DFT results

formula; symmetry; functional; effective density of states for holes at room temperature [cm^-3]; energy separation to the next valence band of the same spin [eV]; energy separation between the spin-up and spin-down valence-band maxima [eV]
GdY3(PO4)4; Cm, No. 8; r2SCAN; 2.1e+20; 0.01; 0.00
Co2ScSbO6; R3, No. 146; r²SCAN+U; 5.6e+20; 0.00; 0.04
Nb3W(PO4)6; R3, No. 146; r²SCAN+U; 1.3e+21; 0.00; 2.65
Rb3GdSb2O6; P-3m1, No. 164; r2SCAN; 1.3e+19; 0.77; 0.19
W2O2Te3Se4Cl8; Cc, No. 9; r²SCAN+U+rVV10; 1.3e+20; 0.07; 0.09
Nd2NiMnO6 double perovskite; -; r²SCAN+U; 6.1e+19; 0.00; 0.51
C28H28CuN2O8; P-1; r²SCAN+rVV10; 3.6e+20; 0.43; 0.00
Cm2GeMoO8; I-4, No. 82; r2SCAN; 1.7e+21; 0.01; 0.00
Li4NiSeO6; C2; r²SCAN+U; 3.6e+20; 0.04; 0.51
C30H40FeN2S6; P-1, No. 2; r²SCAN+rVV10; 4.7e+20; 0.93; 1.02
calcium chromite spinel; -; r²SCAN+U; 6.5e+20; 0.15; 1.56
LiMnFeF6; P321, No. 150; r²SCAN+U; 1.2e+20; 0.00; 2.07